DFT results

| formula | symmetry | method | result |
|---|---|---|---|
| Hf2Zn2In | P4/mbm | r2SCAN | volume 18.5 Å³/atom |
| Y6RhSb2 | P-62m, #189 | r²SCAN+rVV10 | formation energy -0.88 eV/atom |